DFT results

Task: estimate the DFT-LDA result for 4H-SiC (ε_biax = +2% in the (0001) plane).
Answer: hole mass (harmonic mean over directions) 0.536 m_e, energy relative to the unstrained cell 15.09 meV/atom and mean in-plane stress, positive in tension 11.52 GPa
As measured, unstrained SiC (4H, P63mc) has a hole mass of 1 m_e (density-of-states).

Task: estimate the revTPSS result for ordered Ni2Sn0.5Si0.5 (P-6m2).
Answer: density of states within about 0.2 eV of the Fermi level 0.603 states/eV per atom

Q: What does WC give for ordered Hg0.2Zn0.8S0.6Se0.4 (Cm) (+2% biaxial strain in (0001), no Poisson relaxation)?
A: The calculated smallest direct gap is 0.195 eV.

Task: estimate the PET-OMAD-S (machine-learned potential) result for Ta2TiVC4 (P2/m).
Answer: shear modulus (Hill average) 166.2 GPa and Young's modulus (Hill average) 416.7 GPa

Q: What does GGA-PBEsol give for InCo2CuO4 (C2/m) (ε_biax = -1% in the (001) plane)?
A: The volume is 10.5 Å³ per atom.

Task: estimate the GGA-PBEsol result for BaAl2ZrO6 (P21/m).
Answer: lattice constant a 5.309 Å, lattice constant b 9.687 Å, lattice constant c 5.391 Å, density 4.534 g/cm³, mean distance to the nearest neighbour 1.871 Å and β of the conventional cell 90.40 °

Task: estimate the PET-MAD-S 1.6 (machine-learned potential) result for ZrGa3 (I4/mmm).
Answer: energy of formation -0.52 eV per atom

Q: What does PBE+D3(BJ) give for Ti4S5Se3 (P3m1) (P3m1 order with 10% unlike pairs)?
A: The energy of formation is -1.17 eV per atom.

Task: estimate the GGA-PBEsol result for AuBiSe2 (P3m1).
Answer: volume 28.7 Å³ per atom

Task: estimate the GGA-PBEsol result for ZrTiGe (Cmcm) (ε_biax = +2.4% in the (001) plane).
Answer: energy relative to the unstrained cell 15.71 meV/atom and mean in-plane stress, positive in tension 5.779 GPa

Q: What does PBE+D3(BJ) give for VTi3S5Se3 (P3m1) (with the lattice vectors of Mo3VS5Se3)?
A: The calculated band gap is 0.00 eV.

Q: What does MACE-MPA-0 (machine-learned potential) give for Cu3Co (R-3m) (-4.5% biaxial strain in (11-20), no Poisson relaxation)?
A: The energy relative to the unstrained cell is 56.67 meV/atom and the mean in-plane stress, positive in tension is -20.03 GPa.

Task: estimate the GGA-PBEsol result for alpha-Ti (P63/mmc).
Answer: density of states within about 0.2 eV of the Fermi level 1.059 states/eV per atom, mean Fermi velocity 2.601 10⁵ m/s, shear modulus (Hill average) 44.85 GPa, Young's modulus (Hill average) 119.6 GPa, elastic constant C11 179.2 GPa and elastic constant C12 93.03 GPa
Measurements on it find a shear modulus of 43.8 GPa (293 K), a Young's modulus of 116 GPa (hcp, 293 K), a C11 of 162.4 GPa (single crystal) and a C12 of 92 GPa (hcp).

Task: estimate the revPBE result for In4CuAg (I422).
Answer: density of states within about 0.2 eV of the Fermi level 0.383 states/eV per atom

Task: estimate the r²SCAN+rVV10 result for SnMn2FeO6 (R3) (remark: not the ground state).
Answer: calculated band gap 0.00 eV

Task: estimate the PET-OMAD-S (machine-learned potential) result for GeSn2SSe2 (P3m1).
Answer: bulk modulus 43 GPa

Q: What does GGA-PBE give for NbInBa2O6 (P4/mmm) (ε_biax = -1% in the (001) plane) (remark: doubtful: the gap is so narrow that the bands may be inverted)?
A: The mean electron mass is 0.45 electron masses.

Q: What does GGA-PBEsol give for PdPtFe6 (P4/mmm) (shear strain of +2.4% between the [100] and [001] directions)?
A: The net moment is 2.07 μB per atom.

Q: What does GGA-PBEsol give for a sheet of NbTe2?
A: The lowest optical phonon at the zone centre (negative if imaginary) is 92.74 cm⁻¹.

Q: What does GGA-PBEsol give for Bi7Pt4Sb (R3) (ε_biax = +0.8% in the (0001) plane)?
A: The strain normal to the (0001) plane is -0.989 %.

Q: What does GLLB-SC give for Hf2SnBaO6 (P4/mmm) (5 GPa) (remark: doubtful)?
A: The hole mass (harmonic mean over directions) is 1.008 m_e.

Q: What does AM05 give for NiCoGeSi (Pmm2) (ε_biax = -1.2% in the (010) plane)?
A: The volume is 11.6 Å³ per atom.

Task: estimate the GGA-PBE result for Cu2BiSb (P-6m2) (-1% biaxial strain in the (0001) plane) (remark: doubtful).
Answer: mean in-plane stress, positive in tension -1.192 GPa

Q: What does GGA-PBEsol give for AlGaInP3 (P3m1) (ε_biax = +0.75% in the (11-20) plane)?
A: The strain normal to the (11-20) plane is -0.472 %.